DFT results

P63/mmc Co(0001) on P-6m2 WC(11-20) / r2SCAN+rVV10 / separation work 4.51 J m⁻² / smallest cross-interface atomic separation 1.90 Å / contact potential difference V$_{CPD}$ 0.242 eV
tetragonal BaTe$_3$(100) on a hexagonal MoSe$_2$(0001) substrate / r2SCAN+rVV10 / separation work 0.232 J m⁻² / smallest cross-interface atomic separation 3.42 Å / interfacial dipole energy -0.0917 eV
hexagonal MoTe$_2$(0001) on a cubic SrF$_2$(111) substrate / r2SCAN+rVV10 / separation work 0.256 J m⁻² / smallest cross-interface atomic separation 3.20 Å / interfacial dipole energy 0.214 eV
cubic Pt(100) on a rhombohedral NaErS$_2$(10-14) substrate / r2SCAN+rVV10 (remark: this method failed a lab check: work of separation) / separation work 1.87 J m⁻²
cubic Pt(111) on a tetragonal ScVO$_4$(101) substrate, lattice match 2 / r2SCAN+rVV10 (remark: this method failed a lab check: work of separation) / separation work 0.915 J m⁻²
cubic Au(110) on a tetragonal Ba$_2$ZnN$_2$(110) substrate, lattice match 2 / r2SCAN+rVV10 (remark: this method failed a lab check: work of separation) / separation work 1.55 J m⁻²
monoclinic In$_2$Ge$_2$O$_7$(010) on a rhombohedral Sb$_2$Te$_2$Se(0001) substrate / r2SCAN+rVV10 / separation work 0.472 J m⁻² / smallest cross-interface atomic separation 2.94 Å / interfacial dipole energy 0.903 eV
P-4m2 AlGaAs2(100) [zincblende (110)] on I-42d MgSiAs2(101) / r2SCAN+rVV10 / separation work 0.988 J m⁻² / smallest cross-interface atomic separation 2.37 Å / interfacial dipole energy 0.0587 eV
monoclinic NbAs$_2$(001) on a trigonal AgScSe$_2$(10-10) substrate / r2SCAN+rVV10 (remark: this method failed a lab check: work of separation) / separation work 1.72 J m⁻²
Fm-3m Cu(110) on I-42d AgAlTe2(110) / r2SCAN+rVV10 (remark: this method failed a lab check: work of separation) / separation work 1.68 J m⁻²
trigonal SrMg$_2$N$_2$(0001) on a hexagonal MoTe$_2$(0001) substrate / r2SCAN+rVV10 / separation work 0.586 J m⁻² / smallest cross-interface atomic separation 3.03 Å / interfacial dipole energy -0.802 eV
orthorhombic MoO$_3$(100) on a cubic CaO(100) substrate / r2SCAN+rVV10 / separation work 0.561 J m⁻² / smallest cross-interface atomic separation 2.54 Å / interfacial dipole energy 2.56 eV